{"compound": "C dangling-bond centre (C adatom over second-layer C, three Si neighbours) near the SiO2 interface of polar-face 4H-SiC", "system": "0.5 Å into the amorphous SiO2 from interface 1, the Si face, (0001), of 4H-SiC against SiO2, total charge 0, reaction: C• + HF → C-F + H", "method": "HSE06 hybrid DFT", "remark": "one path at one site in one model; the released atom ends up bonded, not free; an end point may not be fully relaxed; the path dips below its start; not checked against measurements", "formation energy of the initial state from the neutral dangling bond and gas-phase HF [eV]": -0.14}